* 4H-SiC (P63mc), Cl on C's site, 4H polytype, hexagonal (h) C site, charge -1, no free-carrier scattering, 1e20 defects/cm³, averaged over directions: HSE06 (partly with r2SCAN force constants) + T-matrix and Boltzmann transport (remark: the same calculation in r2SCAN missed its lab check on dopants that give free carriers; from a small supercell, whose images affect the defect strongly) κ_L (300 K, defect mass perturbation only) 350 W/m·K
* monoclinic gallium oxide, C substituting for O, threefold O site next to two tetrahedral Ga, defect charge -1, 1 unpaired e⁻, without free-carrier scattering, defect density 1×10²⁰ cm⁻³, averaged over crystal directions: r2SCAN + T-matrix and Boltzmann transport (remark: this method missed its lab check on dopants that give free carriers; the defect's scattering is probably a little low; leaves out scattering by the defect's spin or reorientation) lattice thermal conductivity at room temperature with defect scattering from force-constant changes only 17.7 W/m·K
* ZnInGaO4 (R3m), vacancy on O's site, ordered model, (1 Ga + 3 In)-coordinated O site, charge +2, no free-carrier scattering, 1e20 defects/cm³: PBEsol (partly with r2SCAN force constants) + T-matrix and Boltzmann transport (remark: the same calculation in r2SCAN missed its lab check on dopants that give free carriers; the defect's scattering is probably a little low; the real, disordered material conducts heat much less well; a lower structure may have been missed; this charge state may not be the stable one) c-axis lattice thermal conductivity κ_L at room temperature 14.4 W/m·K
* wurtzite AlN (P63mc), Ce on Al's site, neutral, 1 unpaired electron, 1e20 defects/cm³, averaged over directions: r2SCAN + T-matrix and Boltzmann transport (remark: this method missed its lab check; leaves out scattering by the defect's spin or reorientation) κ_L (300 K, boundary MFP 20 nm) 27.9 W/m·K, κ_L (300 K, boundary MFP 100 nm) 54.9 W/m·K, κ_L (300 K, boundary MFP 1000 nm) 78.7 W/m·K